Simulation summary

Within r2SCAN+U, Sc2V2O7 in P-1 is found to have an elastic constant C45 of -7.5 GPa, an elastic constant C46 of -4.4 GPa and an elastic constant C56 of 0.3 GPa.
Within DFT-r2SCAN, NaBaB5O9 in P2_1/c is found to have an elastic constant C44 of 14.7 GPa, an elastic constant C55 of 24.3 GPa, an elastic constant C66 of 34.4 GPa, an elastic constant C15 of 23.7 GPa, an elastic constant C25 of 4.3 GPa and an elastic constant C35 of -1.3 GPa.
Within r2SCAN+rVV10, InAlS2 in C2/m is found to have an elastic constant C11 of 41.0 GPa, an elastic constant C12 of 20.4 GPa, an elastic constant C13 of 10.5 GPa, an elastic constant C22 of 102 GPa, an elastic constant C23 of 14.4 GPa and an elastic constant C33 of 78.2 GPa.
Within DFT-r2SCAN, RhPdCu6 in P4/mmm is found to have an elastic constant C11 of 202 GPa, an elastic constant C12 of 171 GPa, an elastic constant C13 of 161 GPa, an elastic constant C33 of 207 GPa, an elastic constant C44 of 81.0 GPa and an elastic constant C66 of 87.1 GPa.
Cu3CoF8 in P1 was studied in r2SCAN+U, where its elastic constant C24 equals 5.6 GPa, its elastic constant C25 equals 1.6 GPa, its elastic constant C26 equals -22.0 GPa, its elastic constant C34 equals 4.8 GPa, its elastic constant C35 equals 3.4 GPa and its elastic constant C36 equals -16.0 GPa.
Within DFT-r2SCAN, Ba2PdSn2 in C2/m is found to have an elastic constant C11 of 51.3 GPa, an elastic constant C12 of 30.7 GPa, an elastic constant C13 of 16.8 GPa, an elastic constant C22 of 57.4 GPa, an elastic constant C23 of 24.4 GPa and an elastic constant C33 of 81.7 GPa.
Within DFT-r2SCAN, Ca2Al2Ge3 in C2/m is found to have an elastic constant C11 of 99.9 GPa, an elastic constant C12 of 28.0 GPa, an elastic constant C13 of 30.4 GPa, an elastic constant C22 of 101 GPa, an elastic constant C23 of 43.6 GPa and an elastic constant C33 of 103 GPa.
Within r2SCAN+U, Ba2Sr6MnTi7O24 in Cmm2 is found to have an elastic constant C44 of 121 GPa, an elastic constant C55 of 121 GPa and an elastic constant C66 of 111 GPa.
Within r2SCAN+U, Sr2MoO4 in Pbca is found to have an elastic constant C44 of 54.2 GPa, an elastic constant C55 of 98.3 GPa and an elastic constant C66 of 56.3 GPa.
Within r2SCAN+U, Ba3MnGe2O8 in P-3m1 is found to have an elastic constant C11 of 150 GPa, an elastic constant C12 of 64.1 GPa, an elastic constant C13 of 44.5 GPa, an elastic constant C33 of 229 GPa, an elastic constant C44 of 37.0 GPa and an elastic constant C14 of 2.3 GPa.
Within r2SCAN+rVV10, Ca6S5 in C2/m is found to have an elastic constant C44 of 42.0 GPa, an elastic constant C55 of 42.6 GPa, an elastic constant C66 of 37.2 GPa, an elastic constant C15 of -6.9 GPa, an elastic constant C25 of 6.8 GPa and an elastic constant C35 of 0.2 GPa.
Within DFT-r2SCAN, Ba3CuSb2O9 in Cmc2_1 is found to have an elastic constant C44 of 58.7 GPa, an elastic constant C55 of 38.2 GPa and an elastic constant C66 of 68.8 GPa.
Within DFT-r2SCAN, MgAl2B28 in Cm is found to have an elastic constant C46 of -31.5 GPa.
Within DFT-r2SCAN, LaPd2Al5 in Immm is found to have an elastic constant C11 of 173 GPa, an elastic constant C12 of 72.2 GPa, an elastic constant C13 of 49.8 GPa, an elastic constant C22 of 171 GPa, an elastic constant C23 of 77.0 GPa and an elastic constant C33 of 172 GPa.
Within DFT-r2SCAN, Ni8Ru in I4/mmm is found to have an elastic constant C11 of 397 GPa, an elastic constant C12 of 94.5 GPa, an elastic constant C13 of 174 GPa, an elastic constant C33 of 310 GPa, an elastic constant C44 of 147 GPa and an elastic constant C66 of 62.6 GPa.
Within DFT-r2SCAN, Mn3Sn in Fm-3m (remark: elastically unstable) is found to have an elastic constant C11 of 65.5 GPa, an elastic constant C12 of 80.9 GPa and an elastic constant C44 of 65.1 GPa.